DFT-PBEsol predicts that the band of the antisymmetric Si-H stretch of SiH2 bonded to Cl and Ge (one mode per cell) at the reacting site after the step SiH2Cl2(g) → SiH2Cl* + Cl* (at the two atoms of one dimer (bare Si and bare Ge)) on Si(001)-(2×1) surface terminated with hydrogen except at the reaction site (simulation cell of 2.4 nm²) (remark: not checked against measurements; the product may have lower forms; rough, from few k-points) has an integrated IR absorption intensity per cell, summed over both in-plane polarisations of 100 km/mol. DFT-PBEsol predicts that the band of the symmetric Si-O stretch of OH bonded to Si (mixed with the motion of the slab's own bonds; one mode per cell) at the reacting site after the step O-H* + SiMe3Cl → O-SiMe3* + HCl on amorphous SiO2 slab bearing 4.1 OH per square nanometer of surface (simulation cell of 1.5 nm²) (remark: not checked against measurements; one small patch, and a learned potential made the glass; the product may have lower forms; rough, from few k-points) has an integrated IR absorption intensity per cell, summed over both in-plane polarisations of 44 km/mol. DFT-PBEsol predicts that the band of the N-C stretch of CH3 bonded to N (mixed with the C-C stretch of CH3 bonded to C; skeletal bend at Si bonded to four N; the lower in wavenumber of 2 such; one mode per cell) at the reacting site after the step Hf(NEtMe)4 → Hf(NEtMe)3* + NEtMe* on clean (0001) surface of the β polymorph of Si3N4 (simulation cell of 1.5 nm²) (remark: not checked against measurements; the product may have lower forms) has an absolute IR intensity A per cell (E-field perpendicular to the surface) of 9.6 km/mol.